PBEsol against the same mixture run on LiSr2FeN2 (P42/mnm), compare: mixture finished: E(compound) − E(competing-phase mixture) in PBEsol = 60 meV/atom
PBEsol against the same mixture run on tetragonal Mg3Ti4Nb2N9 (I41/a, no. 88), compare: mixture finished: E(compound) − E(competing-phase mixture) in PBEsol = 45 meV/atom